First-principles data

crystal	space group	functional	net magnetization [Bohr magnetons per atom]
PbTeI2	P21/m	r2SCAN+rVV10	0.0
MoAl12	Im-3	r²SCAN	0.0
TiSeBr	P21/m	r2SCAN+rVV10	0.0
Pd6Ge2P	P-62m	BEEF-vdW	0.0
Co2Al5	P63/mmc	r²SCAN	0.0
Ca6GaBiO2	Fm-3m	r²SCAN	0.0
CaBiHgO3	P-3m1	r2SCAN+rVV10	0.0
tetragonal pentamolybdenum trisilicide	-	GGA-PBE	0.0
SrAl2S4	I-42d	r²SCAN	0.0
LaNi2Si2	I4/mmm	r²SCAN	0.0
ThRhSbP	P4/nmm	GGA-PBEsol	0.0
MgPdCl4	P-1	r²SCAN	0.0
KAg3Br4	Pm-3m	r2SCAN+rVV10	0.0
WOS2	Pmn21	r2SCAN+D4	0.0
Ca2SnO4 (calcium orthostannate)	Pbam	r²SCAN	0.0
Ba2ZnTeO6	Fm-3m	r2SCAN+rVV10	0.0